Calculated properties

With DFT-r2SCAN, we obtain for melt-quenched amorphous Si0.87Sr0.07B0.06OxNy (N/(N+O) = 0.23) (remark: a learned potential made the glass) a static dielectric constant of 5.76.
With DFT-r2SCAN, we obtain for amorphous Hf62La38 oxynitride with 47% N (remark: a learned potential made the glass) a static dielectric constant of 24.7.